r2SCAN run on Ba2ZnO3 in C2/c, monoclinic, point defect Y_{Ba} (site 1 of 2), 1 out of 8 finished: unit-cell parameter a = 5.866 Å, unit cell dimension b = 11.28 Å, cell parameter along the c axis = 12.40 Å, avg. dopant–NN distance (6 neighbors) = 2.444 Å, volume change per atom = -1.971 %
r2SCAN run on Sr7Ag3 in P63mc finished: unit-cell parameter a = 11.31 Å, cell parameter along the c axis = 7.351 Å
PBEsol run on cubic GdNiSb, point defect Hf_{Gd}, 1 out of 8 finished: unit-cell parameter a = 6.273 Å, avg. dopant–NN distance (4 neighbors) = 2.574 Å, volume change per atom = -1.715 %
r²SCAN+D3(BJ) run on O1-NiO2 in P-3m1, Hf substituting for Ni, 1 in 9 finished: unit-cell parameter a = 2.822 Å, avg. dopant–NN distance (6 neighbors) = 2.057 Å, volume change per atom = 6.058 %
r2SCAN run on Sc4SbS2 in P21/m, monoclinic, point defect B_{S}, 1 out of 8 finished: unit-cell parameter a = 3.801 Å, unit cell dimension b = 12.35 Å, cell parameter along the c axis = 6.346 Å, avg. dopant–NN distance (6 neighbors) = 2.388 Å, volume change per atom = -0.516 %
PBEsol run on Mg6IrBi2 in P31m finished: unit-cell parameter a = 8.039 Å, cell parameter along the c axis = 3.612 Å
r2SCAN run on ordered Ga0.25Al0.75As in Pmm2, orthorhombic, point defect Be_{Al} (site 1 of 2), 1 out of 12 finished: unit-cell parameter a = 3.991 Å, unit cell dimension b = 7.982 Å, cell parameter along the c axis = 5.644 Å, avg. dopant–NN distance (4 neighbors) = 2.291 Å, volume change per atom = -1.657 %
r2SCAN run on V2Ru in P-3m1 finished: unit-cell parameter a = 4.130 Å, cell parameter along the c axis = 2.688 Å, D_calc = 8.487 g/cm3, mean nearest-neighbor separation = 2.544 Å, shortest nearest-neighbor distance = 2.542 Å
PBEsol run on LiLuS2 in I41/amd, tetragonal finished: unit-cell parameter a = 5.279 Å, cell parameter along the c axis = 10.79 Å, D_calc = 5.433 g/cm3, mean nearest-neighbor separation = 2.640 Å, average distance from Lu to its 6 nearest neighbors = 2.641 Å
r2SCAN run on GaAl2P3 in P31m, trigonal, point defect Sn_{Ga}, 1 out of 6 finished: unit-cell parameter a = 6.728 Å, cell parameter along the c axis = 6.361 Å, avg. dopant–NN distance (4 neighbors) = 2.545 Å, volume change per atom = 1.493 %
r2SCAN run on Ag3PSe4 in Pmn21, Cu substituting for P, 1 in 4 finished: unit-cell parameter a = 7.994 Å, unit cell dimension b = 7.151 Å, cell parameter along the c axis = 6.724 Å, avg. dopant–NN distance (4 neighbors) = 2.346 Å, volume change per atom = -1.457 %
r2SCAN run on CaRu2Zn2B in P4/mmm, tetragonal finished: unit-cell parameter a = 4.187 Å, cell parameter along the c axis = 5.397 Å